[DFT (r2SCAN)] Y2ScInN4 [Pmmm], at 10 GPa: lattice constant a = 3.320 Å, lattice constant b = 4.662 Å, lattice constant c = 6.614 Å, density = 6.384 g/cm³, mean distance to the nearest neighbour = 2.313 Å, shortest distance from In to its first shell of neighbours = 2.331 Å
[DFT (r2SCAN)] FrAgF5 [C2/m] (remark: doubtful: two programs disagree under PBEsol): lattice constant a = 11.22 Å
[DFT (r2SCAN)] TaGe2 (tantalum digermanide) [Fddd]: lattice constant a = 4.968 Å, lattice constant b = 8.812 Å, lattice constant c = 8.874 Å, density = 11.15 g/cm³, mean distance to the nearest neighbour = 2.612 Å, shortest distance from Ge to its first shell of neighbours = 2.585 Å; vs lab value: TaGe2 (CrSi2 type, P6222): density = 11.28 g/cm³ (pycnometric)
[DFT-PBEsol] Si5C3 [Amm2]: lattice constant a = 2.777 Å, lattice constant b = 7.054 Å, lattice constant c = 9.968 Å, density = 3.001 g/cm³, mean distance to the nearest neighbour = 1.821 Å, shortest distance from Si to its first shell of neighbours = 1.822 Å
[DFT (r2SCAN)] wurtzite AlSb [P63mc]: lattice constant a = 4.354 Å, lattice constant c = 7.179 Å, density = 4.191 g/cm³, mean distance to the nearest neighbour = 2.672 Å, mean distance from Sb to its 4 nearest neighbours = 2.675 Å; vs lab value: AlSb (F-43m): density = 4.18 g/cm³ (solid at its melting point)
[DFT (r2SCAN)] RbInO2 [R-3m], +1.5% uniaxial strain along [0001]: lattice constant a = 3.344 Å, lattice constant c = 19.51 Å, density = 6.125 g/cm³, mean distance to the nearest neighbour = 2.396 Å, shortest distance from Rb to its first shell of neighbours = 2.865 Å, longest distance from Rb to its first shell of neighbours = 2.865 Å
[DFT (r2SCAN)] RbKH2Cl4 [I422]: lattice constant a = 7.021 Å, lattice constant c = 8.107 Å, density = 2.230 g/cm³, mean distance to the nearest neighbour = 2.001 Å
[DFT (r2SCAN)] chalcopyrite CuInSe2 [I-42d], +0.8% biaxial strain in the (110) plane: lattice constant a = 5.807 Å, lattice constant c = 11.77 Å, density = 5.631 g/cm³, mean distance to the nearest neighbour = 2.478 Å, shortest distance from In to its first shell of neighbours = 2.625 Å, longest distance from In to its first shell of neighbours = 2.630 Å; vs lab value: unstrained CuInSe2 (I-42d): density = 5.65 g/cm³ (298 K); unstrained CuInSe2 (chalcopyrite, I-42d): a = 5.78 Å (300 K)
[DFT (r2SCAN)] TiPtSi [F-43m], at 8 GPa: lattice constant a = 5.791 Å, density = 9.268 g/cm³, mean distance to the nearest neighbour = 2.508 Å, shortest distance from Pt to its first shell of neighbours = 2.508 Å, longest distance from Pt to its first shell of neighbours = 2.508 Å, change in volume = -3.974 %
[DFT (r2SCAN)] BeAlB [F-43m]: lattice constant a = 4.950 Å, density = 2.564 g/cm³, mean distance to the nearest neighbour = 2.143 Å; vs lab value: a = 4.93 Å (MgAgAs type)
[DFT (r2SCAN)] TiWVC3 [P3m1]: lattice constant a = 3.022 Å, lattice constant c = 7.427 Å, density = 9.007 g/cm³, mean distance to the nearest neighbour = 2.130 Å, shortest distance from W to its first shell of neighbours = 2.157 Å, longest distance from W to its first shell of neighbours = 2.163 Å
[DFT (r2SCAN)] Th2NAsO [P3m1]: lattice constant a = 4.058 Å, lattice constant c = 6.992 Å, density = 9.475 g/cm³, mean distance to the nearest neighbour = 2.509 Å, shortest distance from As to its first shell of neighbours = 3.033 Å, longest distance from As to its first shell of neighbours = 3.596 Å
[r2SCAN+D3(BJ)] 2H-tin(IV) sulfide [P-3m1]: lattice constant a = 3.659 Å, lattice constant c = 5.955 Å, density = 4.397 g/cm³, mean distance to the nearest neighbour = 2.569 Å, shortest distance from Sn to another atom = 2.569 Å; vs lab value: a = 3.652, c = 5.902 Å (single crystal, vapor transport, 5% excess sulfur, X-ray diffraction), density = 4.6 g/cm³
[DFT (r2SCAN)] MoSi2-type Au2Al, +1% isotropic strain within the (001) plane: lattice constant a = 3.378 Å, lattice constant c = 8.688 Å, density = 14.10 g/cm³, mean distance to the nearest neighbour = 2.741 Å, shortest distance from Al to its first shell of neighbours = 2.752 Å, longest distance from Al to its first shell of neighbours = 3.378 Å
[DFT-PBEsol] Sr2Mg2SiGe [Pmc21]: lattice constant a = 4.577 Å, lattice constant b = 8.426 Å, lattice constant c = 7.750 Å, density = 3.606 g/cm³, mean distance to the nearest neighbour = 2.930 Å
[hybrid DFT (HSE06)] In2Al2NP3 [Pmm2], +1.5% uniaxial deformation along [010]: lattice constant a = 3.884 Å, lattice constant b = 7.777 Å, lattice constant c = 5.300 Å, density = 4.051 g/cm³, mean distance to the nearest neighbour = 2.215 Å, shortest distance from P to its first shell of neighbours = 2.360 Å